Formula & Space group & Theory & Result \\
\hline
CdSnO$_2$ & P4mm, No. 99 & HSE06@PBE & computed band gap 1.1 eV \\
Ni3Cu & Cmmm & BLYP & density of states within about 0.2 eV of the Fermi level 1.279 states/eV per atom; mean Fermi velocity 2.735 10⁵ m/s; spin polarisation near the Fermi level -67.38 %; largest spin moment on one atom 0.585 μB \\
CoPtCu$_2$ & P4mm, No. 99 & PBEsol & computed band gap 0.0 eV \\
CdZnS2 & P3m1 & PET-MAD-S 1.6 (machine-learned potential) & energy relative to the R3m structure -0.27 meV/atom \\